Computed values

W$_{2}$Zr in Fd$\bar{3}$m, (211) slab
functional: r2SCAN
surface energy: 3.26 J/m²

OSb$_{2}$Se$_{2}$ in P4/nmm
functional: HSE06+D3
theoretical band gap: 0.06 eV

Ga$_{4}$Sb$_{2}$SnTe in I$\bar{4}$2m
functional: r2SCAN
shear modulus: 30 GPa
Young's modulus: 75 GPa

Ta8Sn in I4/mmm, (210) surface
functional: r2SCAN
work function: 4.10 eV

AsIn$_{2}$LiSe$_{2}$ in I$\bar{4}$m2
functional: HSE06
theoretical least direct gap: 1.46 eV
theoretical band gap with spin-orbit coupling: 1.34 eV

ScZr5N4 in C2/m, (100) surface
functional: PBEsol
surface energy: 1.59 J/m²

SnCl$_{2}$F$_{2}$ (tin(IV) dichloride difluoride) in C2/c
functional: r2SCAN+rVV10
density: 3.42 g/cm³
energy above competing phases: 32 meV/atom
cohesive energy: 3.51 eV/atom

cubic Laves phase Ni$_{2}$Sc, (211) slab, spin polarization neglected
functional: r2SCAN
work function: 3.92 eV

Hf7Sn8OsF48 in I4/mmm
functional: r2SCAN0
theoretical band gap: 3.96 eV

F$_{5}$MgMn in C2/c
functional: r2SCAN+rVV10
remark: the magnetic order is undecided
net magnetic moment: 0.00 μB per atom

InSbSe in Pnma
functional: a search for surface states (r2SCAN+rVV10)
remark: may differ on a face or cut of like energy
theoretical reach of empty surface states into the gap: 0.00 eV
theoretical reach of filled surface states into the gap: 0.01 eV
theoretical part of the gap that surface states fill: 0.01 eV

Cd$_{4}$OS$_{3}$ in Pmn2$_{1}$
functional: r2SCAN
net magnetic moment: 0.00 μB per atom